Simulation summary

When gaseous SbF5⁺ (doublet, cation of: antimony pentafluoride) is calculated with ωB97X-D3(BJ), the zero-point energy is 0.271 eV, the ω$_{min}$ (harmonic) is 44 cm^-1 and the highest harmonic vibrational frequency is 790 cm^-1.
When an In atom (neighbours O at 2.14, 2.15, 2.18, 2.22 and 2.48 Å; nearest metal Zn at 2.90 Å; 5.97 Å from the defect) at an O vacancy holding one H (charge 0; as H on metal; the missing O was bonded to 3 In and 1 Zn; nearest metals Zn at 1.6 Å, In at 2.1 Å, In at 2.2 Å, In at 3.6 Å and In at 3.6 Å) in amorphous InGaZnO_x (In/Ga/Zn molar ratio 4/1/1) is calculated with LAK on r2SCAN geometries (remark: a learned potential made the glass; this form is never the stable one in HSE06), the integrated s spin density within the atom's PAW sphere is 0.014 electrons, the p-orbital spin population in the atom's PAW sphere is 0.023 electrons and the d-orbital spin population in the atom's PAW sphere is 0.010 electrons.
We ran r2SCAN on Al$_{0.67}$Sc$_{0.33}$N, layered hexagonal, buckling suppressed by constraint, Hf dopant on 6.25% and compensating V$_{cation}$ on 2.08% of cation sites (stress-free, Al$_{28}$Sc$_{16}$Hf$_3$N$_{48}$ SQS supercell, one configuration) (remark: not checked against measurements) and found that its energy above the wurtzite phase is 58.5 meV per formula unit.
When the Σ3 (112)[1-10] symmetric tilt CSL boundary in CsCl-type RhAl with Al substituted by Rh (boundary-plane supercell of 0.87 nm² containing one antisite atom) is calculated with r2SCAN (remark: not checked against measurements), the embrittling potency per antisite atom in the Rice-Wang model, in the sign convention negative = embrittler and positive = cohesion enhancer, for the most stable site on either fracture surface is 0.65 eV, the change in the work of separation per unit area, antisite atom at its most stable site on either fracture surface is 0.12 J m-2 and the E$_{seg}$^FS, antisite from bulk RhAl to its most stable site on either fracture surface (negative = binding) is -0.34 eV.
We ran r2SCAN on breithauptite (NiSb) [No. 194] (remark: not checked against measurements) and found that its Ni s contribution to the projected density of states at the Fermi level is 2 %, its Ni p-state weight in the summed PDOS at E$_F$ is 3 %, its PDOS_Ni-d(E$_F$)/ΣPDOS(E$_F$) is 49 %, its Sb s contribution to the projected density of states at the Fermi level is 8 % and its Sb p-state weight in the summed PDOS at E$_F$ is 37 %.
We ran HSE06-D3//r2SCAN+rVV10 on atomic H adsorbed on bare hexagonal La2O3(0001) (θ = 0.83 nm⁻²) (remark: not checked against measurements) and found that its adsorbate binding energy E$_b$ (more negative = stronger binding) is -0.84 eV and its E$_{ad}$ referenced to 0.5 H$_2$ is 1.42 eV.
When clean beta-phase Ga$_2$O$_3$(010) substrate after W(CO)$_6$ adsorption (coverage 0.73 × 10¹⁴ cm⁻², molecular state) is calculated with RPBE-D3//r2SCAN+rVV10 (remark: not checked against measurements; the surface is metastable, as it has a lower form), the adsorbate binding energy E$_b$ (more negative = stronger binding) is -0.71 eV.
We ran r2SCAN+rVV10 on an unsupported (110) slab of rutile SnO$_2$ (space group P42/mnm) containing 3 cation layers (clean surface) (remark: this method missed its lab check) and found that its (d_1,2 − d$_{bulk}$)/d$_{bulk}$ for cation planes numbered from the surface (mean over both sides of the slab) is 1.2 %.